Formula; Case; Functional; Average Ge–O(carboxyl) bond length [Å]; Average Ge–OH bond length [Å]; Number of hydrogen bonds donated to outer-sphere water molecules; Total number of HBs accepted from the outer solvating waters
[Ge(C₆H₄NO₂)(OH)₅]²⁻ dianion in the aqueous phase; "octahedral, singlet, ligand bound by 1 carboxyl O; ligand, in any protonation state: picolinate"; B3LYP-D4/C-PCM with 12 explicit outer waters; 2.053; 1.896; 4; 10